| formula | case | theory | remark | mid-film ε_⊥ (vs. bulk clamped to the film's in-plane lattice) [%] | average out-of-plane polar off-centering of cations relative to anions in the bulk [angstrom] |
|---|---|---|---|---|---|
| polar Pca2_1 ZrO₂(001) slab between the Ti faces of two TiN(111) electrodes shorted together | 8 cation planes thick, rock-salt TiN strained to fit the film, abrupt single-domain model, polarization counted from cubic fluorite, with 1/2 O removed and 1/2 N added for each outermost cation at its top interface, polarized toward the top interface | r²SCAN+rVV10 | not checked against measurements | 0.2 | 0.29 |